Calculated properties

[r2SCAN+rVV10] 4Hb-tantalum disulfide in P6₃/mmc: spin polarization P of the electric current (P < 0 for minority spin) = 0.0 %, RMS Fermi velocity vF,rms = 4.22 10⁵ m/s, lowest intraband plasma frequency over all polarization directions = 0.98 eV, ρ0λ = 17.1 10⁻¹⁶ Ω m², ρ0λ along the optimal transport axis = 11.7 10⁻¹⁶ Ω m², ρλ along the worst axis = 218.9 10⁻¹⁶ Ω m²
[r2SCAN+rVV10] platinum rhodium telluride PtRhTe₂ in R3m: spin polarization P of the electric current (P < 0 for minority spin) = 0.0 %, RMS Fermi velocity vF,rms = 7.59 10⁵ m/s, lowest intraband plasma frequency over all polarization directions = 4.32 eV, ρ0λ = 10.8 10⁻¹⁶ Ω m², ρ0λ along the optimal transport axis = 8.9 10⁻¹⁶ Ω m², ρλ along the worst axis = 19.3 10⁻¹⁶ Ω m²
[r2SCAN meta-GGA] intermetallic Y₂Rh₃Ga in R3̄m: spin polarization P of the electric current (P < 0 for minority spin) = 0.0 %, lowest intraband plasma frequency over all polarization directions = 3.34 eV, maximum directional plasma frequency ωp,max = 4.89 eV, ρ0λ = 16.3 10⁻¹⁶ Ω m², ρ0λ along the optimal transport axis = 11.7 10⁻¹⁶ Ω m², ρλ along the worst axis = 20.2 10⁻¹⁶ Ω m²
[r2SCAN meta-GGA] bismuth tantalum sulfide BiTaS₂ in P6₃/mmc: spin polarization P of the electric current (P < 0 for minority spin) = 0.0 %, lowest intraband plasma frequency over all polarization directions = 1.92 eV, maximum directional plasma frequency ωp,max = 6.20 eV, ρ0λ = 22.1 10⁻¹⁶ Ω m², ρ0λ along the optimal transport axis = 15.9 10⁻¹⁶ Ω m², ρλ along the worst axis = 98.4 10⁻¹⁶ Ω m²
[r2SCAN+rVV10] intermetallic Li₂PtAu in I4/mmm: spin polarization P of the electric current (P < 0 for minority spin) = 0.0 %, RMS Fermi velocity vF,rms = 10.87 10⁵ m/s, lowest intraband plasma frequency over all polarization directions = 4.48 eV, ρ0λ = 10.5 10⁻¹⁶ Ω m², ρ0λ along the optimal transport axis = 8.2 10⁻¹⁶ Ω m², ρλ along the worst axis = 23.3 10⁻¹⁶ Ω m²
[r2SCAN meta-GGA] intermetallic V₃Sn in Cmcm: spin polarization P of the electric current (P < 0 for minority spin) = -3 %, lowest intraband plasma frequency over all polarization directions = 2.47 eV, maximum directional plasma frequency ωp,max = 3.15 eV, ρ0λ = 16.5 10⁻¹⁶ Ω m², ρ0λ along the optimal transport axis = 13.8 10⁻¹⁶ Ω m², ρλ along the worst axis = 22.9 10⁻¹⁶ Ω m²
[r2SCAN meta-GGA] intermetallic Rb₂Au₂Cd in C2/c: spin polarization P of the electric current (P < 0 for minority spin) = 0.0 %
[DFT (PBEsol)] Ta₄BC₃ in Cmcm: spin polarization P of the electric current (P < 0 for minority spin) = 0.0 %, ħω_p,max − ħω_p,min = 3.55 eV
[DFT (PBE)] intermetallic Sc₅Pt₂ in C2/c: spin polarization P of the electric current (P < 0 for minority spin) = 0.0 %
[PBE+D3] BaIrN in P4/mmm: spin polarization P of the electric current (P < 0 for minority spin) = 0.0 %, ħω_p,max − ħω_p,min = 6.92 eV
[r2SCAN meta-GGA] lanthanum nickel phosphide La₂Ni₁₂P₅ in P2₁/m: spin polarization P of the electric current (P < 0 for minority spin) = 0.0 %, lowest intraband plasma frequency over all polarization directions = 1.43 eV, maximum directional plasma frequency ωp,max = 2.29 eV, ρ0λ = 25.4 10⁻¹⁶ Ω m², ρ0λ along the optimal transport axis = 17.8 10⁻¹⁶ Ω m², ρλ along the worst axis = 41.0 10⁻¹⁶ Ω m²
[r2SCAN meta-GGA] intermetallic Zr₇Rh₃ in P6₃mc: spin polarization P of the electric current (P < 0 for minority spin) = 0.0 %, lowest intraband plasma frequency over all polarization directions = 1.48 eV, maximum directional plasma frequency ωp,max = 1.85 eV, ρ0λ = 28.1 10⁻¹⁶ Ω m², ρ0λ along the optimal transport axis = 26.5 10⁻¹⁶ Ω m², ρλ along the worst axis = 32.1 10⁻¹⁶ Ω m²
[r2SCAN meta-GGA] zirconium platinum nitride Zr₂PtN in Cmcm: spin polarization P of the electric current (P < 0 for minority spin) = 0.0 %, lowest intraband plasma frequency over all polarization directions = 3.01 eV, maximum directional plasma frequency ωp,max = 5.16 eV, ρ0λ = 11.9 10⁻¹⁶ Ω m², ρ0λ along the optimal transport axis = 8.8 10⁻¹⁶ Ω m², ρλ along the worst axis = 19.3 10⁻¹⁶ Ω m²
[r2SCAN meta-GGA] ScFeZnGa4 in P4/mmm: spin polarization P of the electric current (P < 0 for minority spin) = 0.0 %, lowest intraband plasma frequency over all polarization directions = 3.05 eV, maximum directional plasma frequency ωp,max = 3.58 eV, ρ0λ = 19.4 10⁻¹⁶ Ω m², ρ0λ along the optimal transport axis = 15.8 10⁻¹⁶ Ω m², ρλ along the worst axis = 21.9 10⁻¹⁶ Ω m²
[r2SCAN meta-GGA] intermetallic YMo₂Al₄ in I4/mmm: spin polarization P of the electric current (P < 0 for minority spin) = 0.0 %, lowest intraband plasma frequency over all polarization directions = 3.32 eV, maximum directional plasma frequency ωp,max = 3.62 eV, ρ0λ = 18.2 10⁻¹⁶ Ω m², ρλ product along the best axis = 16.3 10⁻¹⁶ Ω m², ρλ along the worst axis = 23.8 10⁻¹⁶ Ω m²
[r2SCAN+rVV10] YCuAs2 in P4/nmm: spin polarization P of the electric current (P < 0 for minority spin) = 0.0 %, RMS Fermi velocity vF,rms = 11.10 10⁵ m/s, lowest intraband plasma frequency over all polarization directions = 1.23 eV, ρ0λ = 20.4 10⁻¹⁶ Ω m², ρ0λ along the optimal transport axis = 14.0 10⁻¹⁶ Ω m², ρλ along the worst axis = 287.8 10⁻¹⁶ Ω m²
[r2SCAN+rVV10] Zr₅P₃Te₄ in P3̄m1: spin polarization P of the electric current (P < 0 for minority spin) = 0.0 %, RMS Fermi velocity vF,rms = 5.36 10⁵ m/s, lowest intraband plasma frequency over all polarization directions = 0.74 eV, ρ0λ = 31.1 10⁻¹⁶ Ω m², ρ0λ along the optimal transport axis = 21.3 10⁻¹⁶ Ω m², ρλ along the worst axis = 386.0 10⁻¹⁶ Ω m²
[r2SCAN meta-GGA] LuNiBC in P4/nmm: spin polarization P of the electric current (P < 0 for minority spin) = 0.0 %
[r2SCAN+rVV10] praseodymium platinum boride Pr₄Pt₁₆B₃ in Pmm2: spin polarization P of the electric current (P < 0 for minority spin) = 0.0 %, RMS Fermi velocity vF,rms = 3.85 10⁵ m/s, lowest intraband plasma frequency over all polarization directions = 2.94 eV, ρ0λ = 21.3 10⁻¹⁶ Ω m², ρ0λ along the optimal transport axis = 17.6 10⁻¹⁶ Ω m², ρλ along the worst axis = 24.0 10⁻¹⁶ Ω m²
[r2SCAN meta-GGA] zirconium niobium antimonide Zr₂NbSb in I4̄2m: spin polarization P of the electric current (P < 0 for minority spin) = 0.0 %, lowest intraband plasma frequency over all polarization directions = 1.97 eV, maximum directional plasma frequency ωp,max = 2.13 eV, ρ0λ = 24.8 10⁻¹⁶ Ω m², ρ0λ along the optimal transport axis = 20.8 10⁻¹⁶ Ω m², ρλ along the worst axis = 27.4 10⁻¹⁶ Ω m²
[r2SCAN+rVV10] Li2AgGe in R-3m: spin polarization P of the electric current (P < 0 for minority spin) = 0.0 %, RMS Fermi velocity vF,rms = 9.25 10⁵ m/s, lowest intraband plasma frequency over all polarization directions = 2.49 eV, ρ0λ = 22.5 10⁻¹⁶ Ω m², ρ0λ along the optimal transport axis = 17.0 10⁻¹⁶ Ω m², ρλ along the worst axis = 65.6 10⁻¹⁶ Ω m²
[DFT (PBE)] intermetallic CeNiBe in P6̄2m: spin polarization P of the electric current (P < 0 for minority spin) = 0.0 %
[r2SCAN+rVV10] calcium platinum gold arsenide Ca₂PtAuAs₂ in P6̄m2: spin polarization P of the electric current (P < 0 for minority spin) = 0.0 %, RMS Fermi velocity vF,rms = 6.76 10⁵ m/s, lowest intraband plasma frequency over all polarization directions = 0.97 eV, ρ0λ = 23.8 10⁻¹⁶ Ω m², ρ0λ along the optimal transport axis = 17.0 10⁻¹⁶ Ω m², ρλ along the worst axis = 116.9 10⁻¹⁶ Ω m²
[r2SCAN+rVV10] Y3Rh7Si2 in R-3m: spin polarization P of the electric current (P < 0 for minority spin) = 0.0 %, RMS Fermi velocity vF,rms = 2.27 10⁵ m/s, lowest intraband plasma frequency over all polarization directions = 2.23 eV, ρ0λ = 19.2 10⁻¹⁶ Ω m², ρ0λ along the optimal transport axis = 13.1 10⁻¹⁶ Ω m², ρλ along the worst axis = 24.9 10⁻¹⁶ Ω m²
[r2SCAN+rVV10] copper thorium telluride CuTh₂Te₆ in Pm: spin polarization P of the electric current (P < 0 for minority spin) = 0.0 %, RMS Fermi velocity vF,rms = 12.93 10⁵ m/s, lowest intraband plasma frequency over all polarization directions = 0.25 eV, ρ0λ = 43.9 10⁻¹⁶ Ω m², ρ0λ along the optimal transport axis = 14.7 10⁻¹⁶ Ω m², highest plasma frequency ωp in any direction = 6.60 eV
[r2SCAN meta-GGA] Ru₃Sc₃GeAs₂ in P6̄2m: spin polarization P of the electric current (P < 0 for minority spin) = 0.0 %
[r2SCAN meta-GGA] NbZrCAs in P3̄m1: spin polarization P of the electric current (P < 0 for minority spin) = 0.0 %
[r2SCAN+rVV10] titanium molybdenum germanide Ti₂Mo₃Ge₃ in Fmm2: spin polarization P of the electric current (P < 0 for minority spin) = 0.0 %, electron velocity at the Fermi level = 2.18 10⁵ m/s, lowest intraband plasma frequency over all polarization directions = 1.91 eV, ρ0λ = 25.2 10⁻¹⁶ Ω m², ρ0λ along the optimal transport axis = 19.2 10⁻¹⁶ Ω m², ρλ along the worst axis = 30.5 10⁻¹⁶ Ω m²
[r2SCAN+rVV10] niobium telluride Nb₃Te₂ in I4/mmm: spin polarization P of the electric current (P < 0 for minority spin) = 0.0 %, RMS Fermi velocity vF,rms = 5.45 10⁵ m/s, lowest intraband plasma frequency over all polarization directions = 1.53 eV, ρ0λ = 17.5 10⁻¹⁶ Ω m², ρ0λ along the optimal transport axis = 12.4 10⁻¹⁶ Ω m², ρλ along the worst axis = 95.1 10⁻¹⁶ Ω m²
[r2SCAN meta-GGA] intermetallic PaUCo₂ in C2: spin polarization P of the electric current (P < 0 for minority spin) = 0.0 %, lowest intraband plasma frequency over all polarization directions = 2.48 eV, maximum directional plasma frequency ωp,max = 2.78 eV, ρ0λ = 18.5 10⁻¹⁶ Ω m², ρ0λ along the optimal transport axis = 16.0 10⁻¹⁶ Ω m², ρλ along the worst axis = 20.4 10⁻¹⁶ Ω m²
[DFT (PBE)] strontium gold antimonide SrAuSb in P6̄m2: spin polarization P of the electric current (P < 0 for minority spin) = 0.0 %
[r2SCAN meta-GGA] intermetallic ScFePtGa₇ in I4mm: spin polarization P of the electric current (P < 0 for minority spin) = 0.0 %, lowest intraband plasma frequency over all polarization directions = 2.94 eV, maximum directional plasma frequency ωp,max = 3.36 eV, ρ0λ = 21.3 10⁻¹⁶ Ω m², ρ0λ along the optimal transport axis = 19.1 10⁻¹⁶ Ω m², ρλ along the worst axis = 27.8 10⁻¹⁶ Ω m²